At the a collision-limit estimate on CCSD(T)//PBE0-D3(BJ) level, the gas-phase reaction Sc(OMe)3 → Sc(OMe)2 + OMe (remark: not checked against measurements) shows a log10 of an upper bound on the high-pressure rate constant in s⁻¹ (200 °C) of -35.9, a log10 of an upper bound on the high-pressure rate constant in s⁻¹ (300 °C) of -26.5 and a log10 of an upper bound on the high-pressure rate constant in s⁻¹ (400 °C) of -19.8.

At the r²SCAN+rVV10 level, monoclinic (P21/c) Hf0.5Zr0.5O2 with La on 12.5% and Ge on 6.25% of cation sites and compensating vacancies on 3.12% of O sites (stress-free, Hf13Zr13La4Ge2O62 SQS supercell, one configuration) (remark: not checked against measurements) shows an energy relative to the polar Pca21 phase of 14.9 meV per formula unit.

According to transition-state theory on rev-vdW-DF2//r²SCAN+rVV10, the reaction HfCl4 → HfCl3* + Cl* at a full inhibitor layer of aniline (bound by aniline → C6H6N* + H*; 1.4 per nm²), less one molecule per cell, on dried amorphous SiO2, with strained, exposed Si and 1.4 free OH per nm² (1.45 nm² cell, gas at 10 Pa) (remark: not checked against measurements; one patch of a glass that a learned potential made; the slab has a lower form; with estimated vibrations) has a log10 of the net rate per site in s⁻¹, ignoring competing reactions (150 °C) of 3.4, a log10 of the net rate per site in s⁻¹, ignoring competing reactions (250 °C) of 3.1 and a log10 of the net rate per site in s⁻¹, ignoring competing reactions (350 °C) of 2.5.

At the GGA-PBEsol level, the Σ33 (441)[1-10] CSL symmetric tilt grain boundary in Ir (fcc) (remark: not checked against measurements; the cut leaves faces that lie above the crystal's plain ones) shows a work of separation of 5.46 J/m².

According to r²SCAN+rVV10 with HSE06 band edges, a W interstitial in molybdenite (molybdenum disulphide) (P63/mmc) (remark: a lower state may be missing; spin-orbit coupling matters here, and is left out; less sure for a partly filled d or f shell) has a transition level above valence band (+3/+2) of 0.35 eV, a transition level below conduction band (+3/+2) of 1.12 eV, a transition level above valence band (+2/+1) of 0.68 eV and a transition level below conduction band (+2/+1) of 0.80 eV.

At the r²SCAN+rVV10 level, AlCl3 adsorbed on H-terminated Si(110), with one H on each top Si atom (coverage 0.80 × 10¹⁴ cm⁻², molecular state) shows a shortest bond from adsorbate Al to surface H of 1.89 Å and a largest change in Al-Cl bond length on adsorption of 0.027 Å.

At the harmonic transition-state theory on r²SCAN+rVV10//rev-vdW-DF2 level, the CH2NH* → CH2* + NH* reaction on aluminum-terminated γ-TiAl(110) (remark: the same calculation in rev-vdW-DF2 missed its lab check on barriers; the slab's lower magnetic state isn't used) shows a log10 of the forward rate constant in s⁻¹ (200 °C) of 6.5, a log10 of the forward rate constant in s⁻¹ (300 °C) of 7.7, a log10 of the forward rate constant in s⁻¹ (400 °C) of 8.6, a log10 of the backward rate constant in s⁻¹ (300 °C, per site at unit coverages) of -6.5 and a log10 of the reaction probability per collision from the gas (300 °C) of 0.0.

According to ωB97M-V//r²SCAN+rVV10, the reaction Hf(NMe2)4 → HfC8H24N4(H)* (in which the surface's O-H bond parts, with what it took from the surface in brackets; Hf(NMe2)4 = tetrakis(dimethylamido)hafnium) at a full inhibitor layer of butanethiol (bound by BuSH + OH* → C4H9S* + H2O; 3.3 per nm²), less one molecule per cell, on amorphous HfO2 with 6.7 OH per nm² (1.19 nm² cell) (remark: not checked against measurements; one patch of a glass that a learned potential made) has a reaction energy (from the separated reactants to the adsorbed products) of -2.33 eV.

At the r²SCAN level, an H atom (neighbours Ga at 1.78 Å (which has 4 O), In at 1.85 Å (5 O); nearest O at 2.54 and 2.60 Å) at an O vacancy holding two H (charge 0; as two H on metals; the missing O was bonded to 1 In and 2 Ga; nearest metals Ga at 1.8 Å, In at 2.1 Å, Ga at 2.5 Å, Zn at 3.3 Å and Ga at 3.4 Å) in amorphous mixed oxide of indium, gallium and zinc in the atomic proportions 2:3:1 (remark: such values missed their lab check, which had only other elements; a learned potential made the glass) shows a quadrupole coupling C_Q of ²H of 0.062 MHz and a field-gradient asymmetry η of 0.25.

According to B3LYP-D4/C-PCM with 12 explicit outer waters, [Cr(NH3)(OH)(H2O)4]²⁺ in aqueous solution (octahedrally coordinated, quartet spin state) has a mean bond length from Cr to ammonia of 2.071 Å, a mean bond length from Cr to hydroxide of 1.924 Å, a mean bond length from Cr to water of 2.022 Å, a number of hydrogen bonds donated to the outer waters of 9 and a number of hydrogen bonds accepted from the outer waters of 3.

At the rev-vdW-DF2 level, CCHCCHC adsorbed on the Co(0001) surface shows a shortest bond from adsorbate C to surface Co of 1.86 Å, a longest C-C bond length within the adsorbate of 1.45 Å and a C-H bond length within the adsorbate of 1.10 Å.

At the HSE level, interstitial N in α-Al2O3 (R-3c) (charge 0, spin 1/2, about C1 symmetry, nucleus: O with 4 Al at 1.83 to 2.08 Å, 2.35 Å from the atom with the most spin) shows a principal ¹⁷O hyperfine value (smallest in size) of -10.6 MHz, a principal ¹⁷O hyperfine value (middle in size) of -10.7 MHz, a principal ¹⁷O hyperfine value (largest in size) of -27.2 MHz and a core-polarization part of the isotropic ¹⁷O hyperfine coupling of 4.02 MHz.

At the ωB97M-V//ωB97X-D3(BJ) level, gaseous AcOEt (name: ethyl acetate) shows a O 2p share of the orbital emptied by vertical ionization of 85 %, a C 2p share of the orbital emptied by vertical ionization of 10 % and a root-mean-square radius of the orbital emptied by vertical ionization of 1.4 Å.

At the PBE0-D3(BJ)/SMD//B3LYP-D4 with no outer waters level, the aqueous conversion of [TeCl3(OH)(H2O)] (distorted square pyramidal, singlet) to [TeCl3(OH)] (seesaw, singlet) (balanced by liquid water) (remark: not checked against measurements) shows a standard Gibbs energy change at 25 °C of 8.7 kJ/mol.

According to r²SCAN-D4//ωB97X-D3(BJ), the gas-phase dissociation TaF5(OMe2) → TaF5 + Me2O (remark: not checked against measurements) has a bond dissociation energy at 0 K of 1.07 eV.

According to optB88-vdW//rev-vdW-DF2, the reaction Ti(CH3)2Cp2* → Ti(CH2)(CH3)Cp2* + H* on Al-terminated Al3Ti(110) (remark: this method puts whole depositions too far uphill) has a reaction energy (each species adsorbed separately) of -0.18 eV.